hydroxylated anatase TiO₂(001) slab with 4.7 terminally bound OH per nm² of surface, Ti atom (in C3H8O2Ti; bonded to 2 O, and to 2 O of the surface) of the adsorbed product of the step (O)2Ti(OiPr)2* + H2O → (O)2Ti(OH)(OiPr)* + iPrOH (earlier: Ti(OiPr)4 binds at O-H and loses OiPr as iPrOH, then the grafted group loses OiPr as iPrOH to another O-H), areal coverage of 0.78 per square nanometer | PBEsol ΔSCF on r2SCAN+rVV10 geometries (remark: not checked against measurements; the real surface's full reconstruction is left out; the product may have lower forms; less sure for a transition metal in a compound) | core-level Ti 2p3/2 binding-energy shift (relative to Ti bonded to 4 O in gaseous Ti(OiPr)4) 0.44 eV